Computed values

Task: estimate the DFT (r2SCAN) result for substitutional magnesium on the silicon site neighboring substitutional titanium on the silicon site in 4H-SiC (space group P6$_{3}$mc, hexagonal) (4H polytype, charge -1, C1 symmetry, local vibrational mode: the highest of 4, mostly of atoms other than the defect's Mg, in a phonon gap).
Answer: kinetic energy distribution (KED) fraction for one carbon atom 2.08 Å from the defect's magnesium 0.34, kinetic energy fraction of the mode localized on a C atom near the defect 0.20, kinetic energy fraction of the mode localized on a Ti atom near the defect 0.02 and mode kinetic energy fraction on the defect Mg 0.02